HSE06 on r²SCAN geometries predicts that an In atom (neighbours O at 2.05, 2.08, 2.18 and 2.24 Å; H at 2.23 Å; nearest metal In at 3.13 Å; 1.89 Å from the defect) at an O vacancy with one H 3.6 Å away (charge 0; as H on metal; the missing O was bonded to 1 In, 1 Ga and 1 Zn; the metals nearest to the vacant site are In at 1.9 Å, In at 2.0 Å, In at 2.1 Å, In at 3.3 Å and In at 3.8 Å) in amorphous In-Ga-Zn-O (In:Ga:Zn = 2:1:2) (remark: a learned potential made the glass; this form is never the stable one in HSE06) has a s-like net spin within the atom's PAW radius of 0.029 electrons, a p contribution to the atom's net spin in its projector augmented-wave (PAW) sphere of 0.041 electrons and a d contribution to the atomic spin moment inside the PAW sphere of 0.019 electrons.